We ran rev-vdW-DF2//r2SCAN+rVV10 on the etch step (*O)2SiCl2 + HF(g) → (*O)SiCl2F + *OH (HF breaking the Si-O back bond; once the site has reacted with 1 HCl) on α-cristobalite SiO2(101) with 4.9 Cl per nm² (1.63 nm² cell) (remark: r2SCAN+rVV10 missed its lab check on barriers) and found that its activation energy E_a with respect to the adsorbed reactant state is 1.25 eV, its relative TS energy (separated reactants = 0) is 1.06 eV, its back-reaction barrier is 0.78 eV and its overall forward barrier (maximum energy rise between any two states in reaction order) is 1.25 eV. We ran r2SCAN+rVV10 on the etch step (*N)Si(OH)3 + H2O(g) → *NH + Si(OH)4(g) (H2O breaking the last Si-N back bond; once the site has reacted with 2 H2O) on Si3N4 (amorphous, surface NH2: 4.3 nm⁻², surface NH: 4.3 nm⁻²) (at the Si that starts bonded to O at 1.62, O at 1.64, O at 1.64 and N at 1.75 Å, whose 1.75 Å bond breaks, 1.16 nm² cell) (remark: this method missed its lab check on barriers; its edge-sharing tetrahedra may be unusually reactive; one patch of a glass that a learned potential made; one site of one small amorphous model; the surface is metastable, as it has a lower form) and found that its activation energy E_a with respect to the adsorbed reactant state is 1.66 eV.